DFT results

r2SCAN+rVV10 gives SnLiBr₃ (P2₁/m) a mean atomic volume of 30.3 A^3/atom.